Calculated properties

| Formula | Symmetry | Theory | Result |
|---|---|---|---|
| Sc2MoO6 | P321 | r2SCANh | clamped-ion dielectric permittivity ε(∞) 5.02; min. optical phonon freq. (Γ point) 34 cm-1; highest zone-centre vibrational frequency including the LO shift 836 cm-1 |
| BaNi2(AsO4)2 | R-3 | HSE06, on the structure from r2SCAN+U | clamped-ion dielectric permittivity ε(∞) 3.33 |
| Ba2SmInSe5 | Cmc2_1 | r2SCAN | clamped-ion dielectric permittivity ε(∞) 6.21 |
| LiGaGe2Se6 | Cc | HSEsol | clamped-ion dielectric permittivity ε(∞) 5.82; min. optical phonon freq. (Γ point) 38 cm-1; highest zone-centre vibrational frequency including the LO shift 336 cm-1 |
| SrZnO2 | Pnma | r2SCAN | clamped-ion dielectric permittivity ε(∞) 3.88; min. optical phonon freq. (Γ point) 42 cm-1; highest zone-centre vibrational frequency including the LO shift 655 cm-1 |
| Sr12Al14O33 | P1 | r2SCAN0 | clamped-ion dielectric permittivity ε(∞) 2.50; min. optical phonon freq. (Γ point) 52 cm-1; highest zone-centre vibrational frequency including the LO shift 940 cm-1 |
| two-layer pseudowollastonite (CaSiO3) | - | r2SCANh | clamped-ion dielectric permittivity ε(∞) 2.64; min. optical phonon freq. (Γ point) 79 cm-1; highest zone-centre vibrational frequency including the LO shift 1186 cm-1 |
| V2Sb24O41 | P222 | r2SCAN | clamped-ion dielectric permittivity ε(∞) 5.56; min. optical phonon freq. (Γ point) -137 cm-1; highest zone-centre vibrational frequency including the LO shift 819 cm-1 |
| ZrMoO5 | C2/c | HSE06 | clamped-ion dielectric permittivity ε(∞) 3.33; min. optical phonon freq. (Γ point) 45 cm-1; highest zone-centre vibrational frequency including the LO shift 1008 cm-1 |
| Li4FeSbO6 | C2 | PBEsol+U, on the structure from r2SCAN+U | clamped-ion dielectric permittivity ε(∞) 4.14 |
| GaAlO3 | Pna21 | r2SCAN | clamped-ion dielectric permittivity ε(∞) 3.43 |
| chalcopyrite LiGaTe2 | - | HSE06+D3 | clamped-ion dielectric permittivity ε(∞) 6.56; min. optical phonon freq. (Γ point) 48 cm-1; highest zone-centre vibrational frequency including the LO shift 380 cm-1 |
| MgCd3S4 | P-43m | HSEsol | clamped-ion dielectric permittivity ε(∞) 4.85; min. optical phonon freq. (Γ point) 57 cm-1; highest zone-centre vibrational frequency including the LO shift 368 cm-1 |
| monoclinic Li2ZrO3 | C2/c | PBE0 | clamped-ion dielectric permittivity ε(∞) 3.67; min. optical phonon freq. (Γ point) 73 cm-1; highest zone-centre vibrational frequency including the LO shift 821 cm-1 |
| defect chalcopyrite ZnGa2Te4 | - | HSEsol | clamped-ion dielectric permittivity ε(∞) 8.66; min. optical phonon freq. (Γ point) 61 cm-1; highest zone-centre vibrational frequency including the LO shift 232 cm-1 |
| magnetoplumbite-type CaAl12O19 | - | r2SCAN0 | clamped-ion dielectric permittivity ε(∞) 2.92; min. optical phonon freq. (Γ point) -93 cm-1; highest zone-centre vibrational frequency including the LO shift 957 cm-1 |
| GaGeO3 | P-31m | r2SCAN | clamped-ion dielectric permittivity ε(∞) 3.71; min. optical phonon freq. (Γ point) 144 cm-1; highest zone-centre vibrational frequency including the LO shift 797 cm-1; mean polar phonon frequency 302 cm-1 |
| KAg2AsO4 | I-42m | HSEsol | clamped-ion dielectric permittivity ε(∞) 3.44; min. optical phonon freq. (Γ point) -24 cm-1; highest zone-centre vibrational frequency including the LO shift 851 cm-1 |
| CuAu-ordered InAlAs2 | P-4m2 | HSEsol | clamped-ion dielectric permittivity ε(∞) 9.53; min. optical phonon freq. (Γ point) 76 cm-1; highest zone-centre vibrational frequency including the LO shift 377 cm-1 |
| Pb2V3O9 | Cc | HSE06, on the structure from r2SCAN+U | clamped-ion dielectric permittivity ε(∞) 4.76 |
| Ca3PbSe4 | Pmmm | HSEsol | clamped-ion dielectric permittivity ε(∞) 6.85; min. optical phonon freq. (Γ point) 55 cm-1; highest zone-centre vibrational frequency including the LO shift 255 cm-1 |
| ordered Ba0.5Sr0.5ZrO3 | I4mm | HSE06 | clamped-ion dielectric permittivity ε(∞) 4.11; min. optical phonon freq. (Γ point) -125 cm-1; highest zone-centre vibrational frequency including the LO shift 835 cm-1 |
| Ag3PS4 | Pmn21 | r2SCAN | clamped-ion dielectric permittivity ε(∞) 6.42; min. optical phonon freq. (Γ point) 23 cm-1; highest zone-centre vibrational frequency including the LO shift 542 cm-1; mean polar phonon frequency 121 cm-1 |
| Ca2Hf7O16 | R-3 | PBE0 | clamped-ion dielectric permittivity ε(∞) 3.97; min. optical phonon freq. (Γ point) 98 cm-1; highest zone-centre vibrational frequency including the LO shift 806 cm-1 |